DFT results

formula, symmetry, functional, result
AgTeBr, P21/m, r2SCAN+rVV10, hole effective mass at 4 degrees from the crystallographic c direction 0.64 m_0; effective hole mass parallel to b 0.83 m_0; hole eff. mass (4° from bc-plane normal) 1.0 m_0
triclinic C17H14CuN5S, "P-1, no. 2", r2SCAN+rVV10, hole eff. mass (19° from bc-plane normal) 20 m_0; hole effective mass at 8 degrees from the crystallographic c direction 39 m_0
monoclinic Cs3RbK2F6, "C2/m, no. 12", r²SCAN, hole effective mass along [10−1] 3.0 m_0; effective hole mass parallel to b 21 m_0; hole effective mass along [101] 22 m_0
monoclinic KTlTiO3, "C2/c, no. 15", r²SCAN, hole effective mass at 6 degrees from the crystallographic c direction 0.55 m_0; hole eff. mass (6° from bc-plane normal) 2.7 m_0; effective hole mass parallel to b 17 m_0
monoclinic CuCrZrS4, "Cm, no. 8", r²SCAN, hole mass along an axis tilted 15° from [10−1] 1.0 m_0; hole eff. mass (22° from bc-plane normal) 1.5 m_0; effective hole mass parallel to b 1.8 m_0
orthorhombic C5H4CuN3O, "Pnma, no. 62", r2SCAN+rVV10, effective hole mass parallel to b 4.1 m_0; m_h* (∥ a) 10 m_0; c-axis hole effective mass 40 m_0
monoclinic TlTaO4, "P2/c, no. 13", r²SCAN, hole mass along an axis tilted 5° from [101] 1.1 m_0; hole mass along an axis tilted 2° from [10−1] 1.9 m_0; effective hole mass parallel to b 3.3 m_0
triclinic MnCr3(PO4)6, "P1, no. 1", r2SCAN+U, hole mass along an axis tilted 23° from [01−1] 4.9 m_0; m_h* (12° from c*) 10 m_0; m* of holes at 4° from the a-axis 19 m_0
rucklidgeite (PbBi2Te4), R-3m, r2SCAN+rVV10, effective hole mass parallel to the ab plane 0.18 m_0; c-axis hole effective mass 1.3 m_0
rhombohedral Li3DySe3, "R-3, no. 148", r²SCAN, effective hole mass parallel to the ab plane 1.8 m_0; c-axis hole effective mass 0.32 m_0
orthorhombic C3H3AgN2, "Pbca, no. 61", r2SCAN+rVV10, m_h* (∥ a) 2.8 m_0; effective hole mass parallel to b 3.0 m_0
hexagonal RbClF2, "P63/mmc, no. 194", r²SCAN, effective hole mass parallel to the ab plane 10 m_0; c-axis hole effective mass 4.8 m_0
CsCdAsBr6, P312, r2SCAN+rVV10, effective hole mass parallel to the ab plane 12 m_0; c-axis hole effective mass 12 m_0
hexagonal BaNb4O11, "P6322, no. 182", r²SCAN, effective hole mass parallel to the ab plane 3.3 m_0; c-axis hole effective mass 14 m_0
orthorhombic K2AgMgBr5, "Cmc21, no. 36", r2SCAN+rVV10, m_h* (∥ a) 2.5 m_0; c-axis hole effective mass 7.2 m_0; effective hole mass parallel to b 17 m_0
tetragonal K2LiReO4, "I-4, no. 82", r²SCAN, effective hole mass parallel to the ab plane 17 m_0; c-axis hole effective mass 3.2 m_0